First-principles data

Q: What does r2SCAN+D3(BJ) give for C5H4N2O3S2 [P-1, no. 2] (-3.6% biaxial strain in the (001) plane)?
A: The electron effective mass is 2.34 m_e.

Q: What does r²SCAN give for orthorhombic-II hafnia (+2% uniaxial strain along [010], other dimensions held)?
A: The median energy of the optical transitions is 9.361 eV, the energy relative to the unstrained cell is 4.079 meV/atom and the uniaxial stress, positive in tension is 6.898 GPa.

Q: What does GFN1-xTB (tight binding) give for Al4NPAs2 [P3m1, no. 156]?
A: The elastic constant C44 is 20.42 GPa, the Poisson's ratio (Hill average) is 0.334, the Vickers hardness (empirical estimate) is 4.086 GPa, the longitudinal speed of sound in a polycrystal is 5.768 km/s, the transverse speed of sound in a polycrystal is 2.881 km/s and the elastic Debye temperature is 358.9 K.

Task: estimate the GGA-PBEsol result for Fe8Rh3Mn2Ni3 [Amm2, no. 38] (remark: doubtful).
Answer: density of states within about 0.4 eV of the Fermi level 1.165 states/eV per atom, spin polarisation near the Fermi level -1.04 % and largest spin moment on one atom 2.509 μB

Q: What does MACE-MPA-0 (machine-learned potential) give for rhombohedral BiAlO3?
A: The shear modulus (Hill average) is 57.32 GPa, the Young's modulus (Hill average) is 148.1 GPa, the elastic constant C11 is 271.3 GPa, the elastic constant C12 is 107.7 GPa, the elastic constant C13 is 33.62 GPa and the elastic constant C33 is 203.8 GPa.

Q: What does GGA-PBEsol give for CaGa4O7 [C2/c] (+0.5% uniaxial strain along [010])?
A: The electron effective mass is 0.35 m_e.

Q: What does vdW-DF-cx give for CaPtFeGe2 [I-4m2, no. 119] (on the lattice of CaCuFeGe2)?
A: The density of states within about 0.2 eV of the Fermi level is 0.449 states/eV per atom.

Q: What does r²SCAN give for Pu3Sn [P4mm, no. 99] (+1.5% biaxial strain in the (100) plane)?
A: The magnetic moment is 0.00 μB/atom.

Q: What does HSE06+D3(BJ) give for C2H6Cl5SeTa [Cmc2_1, no. 36]?
A: The calculated band gap is 3.24 eV.

Task: estimate the DFT-LDA result for N [Immm] (at 6 GPa).
Answer: electron effective mass 1.34 m_e

Task: estimate the DD-RSH-CAM result for silver aluminium selenide [Pna2_1, no. 33].
Answer: calculated band gap 3.00 eV
In experiments on AgAlSe2 (chalcopyrite, I-42d), the band gap is 2.55 eV.

Task: estimate the B1WC result for Sr2GeO4 [P21/c].
Answer: calculated band gap 5.21 eV